Simulation summary

| Crystal | Space group | System | Theory | Remark | Quadrupole coupling eQVzz/h of ⁹⁵Mo [MHz] |
|---|---|---|---|---|---|
| 3C-SiC | F-43m | Mo on Si's site, 3C polytype, charge +1, spin 1/2, about D2d symmetry, nucleus: Mo with 4 C at 1.98 Å, part of the defect and with the most spin | r2SCAN on HSE06 geometries | not checked against measurements | -4.93 |